| Formula | System | Theory | Remark | Charge state stable throughout the band gap of amorphous InGaZnO₄ [e] |
|---|---|---|---|---|
| V_O near the a-HfO₂/a-InGaZnO₄ interface | 5.1 Å from interface 1 in a-InGaZnO₄, coordinated by 2 Ga, 1 In and 1 Zn | hybrid DFT (HSE06) | one site in one model; shallow levels aren't counted; the defect moves or rebonds away from this site; a lower structure may be missing | 2 |
| near-interfacial V_O defect with one F atom added, a-SiO₂ on a-InGaZnO₄, model #2 | 1.7 Å into the a-SiO₂ from interface 1 | hybrid DFT (HSE06) | one site in one model; shallow levels aren't counted; a nearby site is lower; a lower state of another sort isn't counted | 1 |
| an O vacancy with added Cl near the interface of amorphous Al2O3 on amorphous InGaZnO4 | 5.1 Å into the amorphous Al2O3 from interface 1 | HISS | one site in one model; shallow levels aren't counted | 1 |